DFT results

According to OFR2, WRuCoNi [Pmmm] has a magnetic moment of 0.21 μB per atom.